- pristine TiN(100), surface Ti atom (bonded to 5 N, and to Br of the adsorbate; level with the adsorbate-free surface's top heavy atom) beside reacted HBr (split into Br (on Ti) and H (on Ti)), 0.86 nm⁻² coverage: PBEsol ΔSCF on r²SCAN+rVV10 geometries (remark: its lab check passed, but had no case like this; its calibration, in a metal, may not carry over; other products may be lower) BE(Ti 2p3/2) relative to the Fermi edge with single-line experimental calibration 455.13 eV